Relaxed structures from a DFT study of N on O's site near the interface of amorphous HfO2 on amorphous InGaZn4O7

They can include metastable forms and reference structures, such as a clean host or a free molecule. Learned potentials proposed many of the starting structures, and made any amorphous part.

A periodic cell (Ga22Hf80In22NO313Zn88, charge -1), relaxed in HSE06:
526
Lattice="11 11 0 -11 11 0 0 0 26.5684" pbc="T T T"
O 4.4 8.621 0.007
O -6.592 8.626 0.072
O 2.962 6.458 0.603
O -0.059 7.116 0.554
O 2.959 17.481 0.614
O -0.052 18.13 0.55
In 1.46 2.545 0.841
In 1.458 13.563 0.83
O -4.218 8.987 0.886
O -1.285 9.507 0.908
O -1.307 20.503 0.906
O 6.685 8.994 1.009
Zn 0.131 10.826 1.031
Zn 0.12 21.814 1.03
Zn -3.66 7.121 1.101
Zn -3.726 18.155 1.129
O 1.918 10.035 1.153
O -4.832 5.566 1.3
Zn -8.145 8.395 1.335
Zn 2.911 8.417 1.334
O -4.824 16.532 1.297
O -9.137 9.998 1.385
O 5.183 11.078 1.368
Zn -5.114 12.81 1.421
Zn 5.857 12.872 1.432
O 1.294 4.504 1.46
O -5.843 10.993 1.487
O 1.28 15.52 1.456
In -3.016 10.527 1.56
In 7.943 10.53 1.581
Zn 4.4 5.966 1.913
Zn 4.399 17 1.933
O -0.149 1.609 2.007
O -0.146 12.594 2.019
Zn -7.692 11.086 2.127
Zn -0.836 7.919 2.192
Zn 3.329 11.097 2.152
O 7.793 12.509 2.184
Zn -0.843 18.929 2.19
O -3.2 12.447 2.279
O 2.603 12.909 2.445
Zn -5.456 9.193 2.456
O -8.394 12.881 2.468
Zn 5.423 9.343 2.631
O -5.632 14.244 2.589
O 5.345 14.308 2.589
Ga -1.723 2.385 2.733
O -2.125 4.15 2.696
Zn -4.102 4.399 2.708
O 4.245 7.774 2.731
O -2.117 15.116 2.698
Zn -4.097 15.368 2.7
O -2.585 7.26 2.791
O -6.761 7.847 2.778
Ga -1.708 13.357 2.773
O -2.577 18.229 2.788
Zn 1.464 5.187 3.22
Zn 1.463 16.197 3.213
O 3.447 5.44 3.621
O -3.956 9.969 3.562
O 7.167 10.052 3.602
O 3.436 16.487 3.625
Zn 0.957 1.854 3.715
O 0.094 6.5 3.674
Zn 0.99 12.845 3.712
In -7.29 14.223 3.743
O 0.1 17.51 3.683
In 3.705 14.226 3.752
O -0.715 9.163 3.926
N 4.093 10.472 3.86
O -0.722 20.169 3.934
O -7.031 10.574 3.979
In -1.978 5.719 4.136
In -1.969 16.691 4.131
O 1.7 3.537 4.438
Ga 3.713 7.15 4.432
Zn 8.188 8.626 4.364
Zn -2.788 8.682 4.419
Zn -5.238 11.229 4.388
Zn 5.75 11.247 4.444
O 1.702 14.553 4.427
O -1.085 1.879 4.474
O -1.052 12.87 4.501
Ga 3.697 18.165 4.469
O -3.939 4.916 4.628
O 2.206 8.306 4.614
O -3.933 15.875 4.622
O 2.201 19.351 4.623
Zn -0.827 10.934 4.734
Zn 10.069 10.942 4.697
Ga 0.418 7.935 4.794
Ga 0.406 18.947 4.798
O -6.013 13.082 5.044
Ga 2.84 10.028 5.099
O -9.726 11.328 5.097
O 1.289 11.306 5.083
O 4.975 13.162 5.093
Ga -8.27 10.059 5.172
Zn -4.663 14.372 5.505
Zn 6.333 14.425 5.526
O -2.745 7.21 5.684
O -5.958 7.445 5.664
O 5.05 7.415 5.651
O -2.744 18.191 5.665
Zn 0.987 4.651 5.941
O -1.006 4.949 5.867
Zn 0.995 15.647 5.937
O -1.001 15.94 5.872
Zn -1.47 3.05 6.085
Zn -4.499 6.188 6.091
O -2.098 10.436 6.113
Zn -1.452 14.038 6.099
Zn -4.502 17.154 6.069
O 8.937 10.503 6.184
O -4.985 10.87 6.372
O 6.017 10.887 6.426
O 2.237 6.004 6.458
O 2.238 17.012 6.458
O 0.04 7.931 6.581
Ga 1.192 12.319 6.646
O 0.039 18.933 6.589
Ga 1.183 1.341 6.664
Zn 5.331 9.006 6.75
O -3.249 13.427 6.744
Zn -5.664 9.016 6.774
Zn -6.345 12.301 6.78
Zn 4.654 12.32 6.788
O 7.743 13.459 6.767
O 0.402 2.954 6.94
O 3.314 9.54 6.88
O -7.661 9.618 6.877
Ga -3.319 11.518 6.944
O 0.434 13.95 6.937
O -5.647 15.534 6.908
O 5.366 15.586 6.937
Ga 7.676 11.549 6.98
In -1.551 6.561 7.329
In -1.561 17.561 7.321
Zn -0.838 9.56 7.362
O -8.156 12.192 7.445
O 2.844 12.152 7.441
Zn -0.831 20.57 7.378
Zn 3.676 5.271 7.506
Zn 3.676 16.28 7.521
Zn 1.93 7.588 7.609
O 0.149 11.25 7.728
Zn 1.864 18.52 7.678
O -10.777 11.22 7.765
O -3.356 5.536 8.029
O -3.368 16.528 8.007
O -4.674 8.349 8.366
O 6.336 8.352 8.358
In -4.421 14.668 8.433
In 6.584 14.677 8.445
Ga 2.665 10.44 8.462
Ga -8.354 10.452 8.474
O -5.746 13.027 8.506
O 5.246 13.044 8.521
Zn 0.644 3.891 8.725
O -0.333 5.57 8.746
Zn 0.644 14.886 8.721
O -0.314 16.585 8.734
O -1.616 8.393 8.761
O -3.298 11.258 8.752
O 7.706 11.28 8.785
O -1.614 19.39 8.766
O 3.52 6.881 8.895
O 1.486 9.049 8.864
O 3.503 17.875 8.911
O 1.503 20.027 8.882
O 2.603 4.127 8.952
O 2.602 15.127 8.956
Zn -7.674 13.341 9.222
Zn 3.314 13.336 9.228
Ga 0.26 11.911 9.45
Ga 0.269 0.914 9.476
Zn -6.38 8.355 9.484
Zn 4.632 8.361 9.471
In -4.267 6.466 9.632
O -6.806 10.252 9.603
O 4.197 10.255 9.606
Zn -5.259 11.536 9.618
Zn 5.739 11.546 9.626
In -4.267 17.466 9.615
O -0.295 2.582 9.825
In -3.303 9.344 9.806
In 7.695 9.348 9.809
O -0.304 13.58 9.815
O -8.938 11.746 9.867
O 2.051 11.745 9.851
O -5.631 15.892 10.051
O 5.366 15.896 10.069
In -0.066 8.936 10.287
In -0.066 19.933 10.297
O -0.874 10.869 10.394
O 10.136 10.864 10.407
Zn -2.736 12.35 10.433
O -3.623 14.118 10.405
O 7.371 14.127 10.423
In 3.321 5.499 10.471
Ga -0.732 5.923 10.474
Zn 8.251 12.358 10.456
In 3.322 16.49 10.487
Ga -0.731 16.921 10.465
O -2.575 6.124 10.9
O -4.94 7.994 10.872
O 6.065 7.992 10.866
O -2.575 17.117 10.884
O 0.503 7.13 11.088
O -4.093 10.985 11.093
O 6.898 10.983 11.108
O -6.912 13.083 11.052
O 4.078 13.081 11.059
O 0.502 18.125 11.092
Zn -5.419 14.341 11.371
Zn 5.575 14.34 11.381
O -2.075 8.87 11.493
In -7.662 10.974 11.541
In 3.332 10.974 11.538
O -2.077 19.868 11.494
Zn -2.578 4.274 11.647
Zn -2.577 15.266 11.636
O -0.58 4.556 11.721
O -0.579 15.551 11.71
Zn -0.234 2.629 11.782
Zn -0.233 13.623 11.772
O 1.601 9.803 11.947
O -9.395 9.801 11.952
O 2.303 4.603 12.092
O 3.713 6.907 12.09
O 2.299 15.601 12.102
O 3.713 17.907 12.096
Zn 2.053 7.952 12.172
Zn -1.576 10.616 12.246
Zn 2.056 18.951 12.174
Zn 9.418 10.614 12.25
O -1.917 12.596 12.299
O 9.083 12.597 12.305
Zn -8.244 13.671 12.402
Zn 2.75 13.667 12.41
Zn -2.695 7.393 12.559
Ga -5.833 7.949 12.586
Ga 5.168 7.948 12.576
O -6.281 9.737 12.595
O 4.711 9.733 12.594
Zn -2.698 18.384 12.55
Zn -4.623 10.786 12.945
O 1.028 1.834 12.974
Zn 6.366 10.786 12.955
O 1.021 12.833 12.976
Zn 0.558 5.451 13.079
Zn 0.551 16.453 13.074
O -5.85 15.012 13.173
O 5.145 15.013 13.184
O -4.455 7.032 13.433
O 6.543 7.032 13.429
O -7.269 11.938 13.463
O 3.727 11.935 13.466
O -2.82 4.101 13.57
Zn 3.486 5.111 13.63
O -2.819 15.1 13.562
Zn 3.48 16.107 13.644
Zn -9.949 10.858 13.696
Zn 1.05 10.86 13.696
O 1.393 7.121 13.786
O -4.454 12.619 13.787
O 6.541 12.621 13.792
O 1.394 18.12 13.787
O -1.448 6.661 13.893
O -0.796 9.972 13.884
Ga -2.725 13.272 13.868
Ga 8.269 13.272 13.872
O -1.446 17.658 13.883
O -0.796 20.971 13.886
Zn -4.51 5.089 13.986
Zn -4.509 16.087 13.982
Zn -0.251 8.122 14.345
O -3.826 9.597 14.29
O 7.169 9.596 14.294
Zn -0.253 19.119 14.342
O 2.959 3.198 14.404
O 2.953 14.195 14.409
O -0.07 4.265 14.639
Zn -6.922 10.265 14.617
Zn 4.074 10.261 14.617
O -0.072 15.266 14.637
O -6.481 8.208 14.734
O 4.518 8.208 14.738
Hf -6.189 13.238 14.682
Hf 4.805 13.237 14.688
O -8.811 9.727 14.904
O 2.185 9.723 14.9
Hf 1.137 2.688 14.982
Hf 1.131 13.688 14.987
O -1.69 12.532 15.192
O 9.305 12.529 15.191
Hf -1.719 5.257 15.354
O 3.106 5.757 15.445
Hf 2.58 7.714 15.43
Hf -2.253 10.33 15.384
Hf 8.746 10.326 15.386
Hf -1.72 16.258 15.35
Hf 2.581 18.715 15.429
Hf -4.486 7.85 15.535
Hf 6.512 7.851 15.533
O 3.101 16.757 15.457
O -3.73 5.897 15.619
O -10.024 11.857 15.597
O 0.979 11.855 15.599
O -3.729 16.897 15.615
O -6.225 11.697 16.024
O 4.771 11.693 16.026
O -5.894 14.773 16.041
O 5.097 14.769 16.049
O -2.524 8.351 16.117
O -2.521 19.345 16.112
O -2.808 3.764 16.239
O 0.65 7.945 16.167
O -2.804 14.764 16.238
O 0.65 18.947 16.163
O -3.462 11.469 16.55
O -0.744 9.995 16.624
O 7.536 11.465 16.55
O -0.747 20.995 16.629
O 1.83 3.308 16.802
O 1.825 14.308 16.808
Hf -9.69 10.276 16.868
Hf 1.312 10.275 16.868
O -5.607 6.577 17.018
O 5.395 6.576 17.016
O -5.121 9.109 17.013
O 5.88 9.107 17.016
Hf 3.385 4.625 17.123
O -1.177 6.031 17.129
Hf 3.381 15.623 17.136
O -1.174 17.025 17.127
O -8.095 8.766 17.197
O 2.904 8.771 17.195
Hf -2.27 13.072 17.237
Hf 8.729 13.07 17.231
Hf -4.403 4.716 17.381
Hf -4.399 15.721 17.377
Hf -0.896 8.038 17.473
Hf -0.894 19.033 17.471
Hf -5.148 11.078 17.672
Hf 5.848 11.075 17.673
O -0.749 3.51 18.048
O -9.057 11.697 18.08
O 1.948 11.694 18.081
O -0.749 14.506 18.061
Hf -6.518 7.931 18.188
Hf 4.48 7.931 18.186
O -0.846 1.032 18.291
O 2.979 6.225 18.306
O -0.843 12.03 18.294
O -3.753 13.874 18.339
O 7.239 13.861 18.331
O 2.982 17.224 18.321
Hf 0.905 2.301 18.509
Hf 0.909 13.295 18.515
O -6.113 15.267 18.494
O 4.886 15.265 18.505
O 0.332 9.398 18.649
O 0.338 20.388 18.646
O -3.314 5.814 18.741
O -3.31 16.819 18.744
O -2.246 8.672 18.917
O -2.245 19.665 18.911
O -6.266 9.883 18.968
O 4.729 9.881 18.969
O -3.496 11.304 19.008
O 7.498 11.292 19.007
O 2.324 3.799 19.192
Hf -1.44 5.097 19.182
O -5.912 12.486 19.204
O 5.08 12.484 19.208
O 2.327 14.796 19.198
Hf -1.435 16.096 19.187
O 0.304 6.862 19.322
O 0.302 17.851 19.323
Hf -1.637 10.608 19.58
Hf 9.361 10.603 19.571
O -5.359 7.427 19.831
O 5.64 7.423 19.825
Hf 1.85 5.677 20.068
Hf -6.814 14.223 20.078
Hf 4.184 14.216 20.091
Hf 1.851 16.672 20.077
Hf -3.331 7.683 20.288
Hf 7.67 7.672 20.278
Hf -3.787 12.993 20.329
Hf 7.211 12.985 20.32
O -2.34 3.632 20.36
Hf 1.071 8.768 20.372
O -2.339 14.635 20.38
Hf 1.075 19.765 20.373
O 0.632 1.994 20.511
O 0.646 12.982 20.515
O 2.761 7.565 20.608
O -8.596 10.3 20.598
O 2.402 10.297 20.611
Hf -6.641 10.97 20.559
Hf 4.358 10.966 20.565
O 2.758 18.56 20.623
O -0.048 4.671 20.713
O -0.041 15.666 20.716
O -2.007 12.131 20.842
O 8.991 12.123 20.833
O -2.006 6.399 20.919
O -2.005 17.393 20.923
O -0.117 21.336 21.047
O -0.118 10.336 21.059
O -5.108 14.419 21.098
O 5.897 14.413 21.096
O 3.556 4.974 21.177
O -7.665 12.663 21.177
O 3.341 12.655 21.204
O 3.553 15.968 21.195
O -2.644 9.518 21.282
O 8.364 9.507 21.274
O -4.837 11.517 21.422
O 6.166 11.516 21.418
Hf -0.987 2.738 21.564
Hf -0.963 13.738 21.558
Hf -6.3 7.383 21.667
Hf 4.701 7.388 21.662
Hf -9.419 11.723 21.845
O -6.266 9.44 21.882
O 4.739 9.439 21.886
Hf 1.586 11.709 21.877
O -4.275 7.977 22.147
O -0.037 7.986 22.06
O 6.732 7.969 22.137
O -0.03 18.973 22.056
O 1.404 5.939 22.296
O 1.402 16.931 22.311
Hf -0.771 5.897 22.454
Hf -0.782 16.896 22.464
O -5.252 5.886 22.63
O 5.736 5.887 22.624
O -3.171 13.534 22.65
O 7.864 13.548 22.631
Hf -4.376 10.03 22.691
Hf 6.642 10.024 22.682
O -0.158 1.158 22.937
O 1.727 3.224 22.938
Hf -1.084 9.871 22.87
O -0.176 12.156 22.933
O 1.712 14.22 22.925
Hf -1.073 20.859 22.859
O -9.434 9.727 23.035
Hf -4.468 15.078 22.963
Hf 6.54 15.067 22.958
Hf 2.934 4.657 23.115
O 1.59 9.736 23.066
Hf 2.924 15.645 23.13
O -0.69 3.953 23.183
O -0.703 14.95 23.181
O 3.568 7.307 23.347
O -2.717 5.495 23.423
O -2.719 16.498 23.437
O 3.575 18.325 23.354
Hf 1.541 7.713 23.459
O -2.706 10.889 23.544
O 8.315 10.897 23.51
Hf 1.54 18.697 23.465
O -6.386 14.486 23.618
O 4.613 14.488 23.602
O -2.148 8.275 23.78
O -8.639 11.979 23.789
O 2.31 11.994 23.832
O -2.129 19.264 23.773
Hf -3.871 7.083 24.085
Hf -3.873 18.097 24.095
O -5.266 11.605 24.225
O 5.758 11.643 24.221
Hf 0.537 2.468 24.488
O -0.045 6.727 24.469
O -4.912 8.905 24.475
O 6.131 8.919 24.457
Hf 0.54 13.451 24.486
O -0.04 17.731 24.486
Hf -3.247 12.51 24.627
Hf 7.767 12.488 24.631
O 2.442 5.669 24.814
O -0.249 9.707 24.789
Hf -6.942 12.889 24.846
Hf 4.066 12.894 24.843
O 2.449 16.703 24.819
O -0.24 20.707 24.785
Zn -1.857 4.137 24.874
O -3.818 14.578 24.946
O 7.186 14.571 24.94
Zn -1.856 15.133 24.875
Hf -9.167 10.435 25.029
O -1.45 2.119 25.085
Hf 1.848 10.421 25.108
O -1.464 13.11 25.088
O -5.389 6.129 25.231
O 5.612 6.115 25.226
O 2.108 8.367 25.289
O 2.137 19.41 25.283
Hf 3.908 7.131 25.428
Hf -7.08 7.161 25.436
O 2.4 2.913 25.584
Hf -1.144 8.103 25.646
O 2.402 13.945 25.569
O -0.002 4.114 25.73
O -7.326 11.034 25.744
O 3.703 11.033 25.69
O -0.008 15.114 25.725
Hf -1.157 19.122 25.661
O -2.809 7.012 25.905
O -2.84 18.072 25.928
O 0.813 0.91 26.047
Hf -5.425 10.199 26.028
Hf 5.587 10.199 26.045
O 0.8 11.94 26.05
O 7.383 11.299 26.233
Zn -5.075 15.403 26.244
Zn 5.926 15.422 26.237
O -3.702 11.392 26.293
Hf 1.092 5.662 26.382
O -5.888 13.611 26.363
O 5.102 13.651 26.351
Hf 1.083 16.665 26.372
